First-principles data

r2SCAN gives monoclinic WNb4Ta (C2/m) a mean nearest-neighbour (NN) distance of tantalum for a coordination number of 8 of 2.844 angstrom and a mean nearest-neighbour (NN) distance of niobium for a coordination number of 8 of 2.845 angstrom.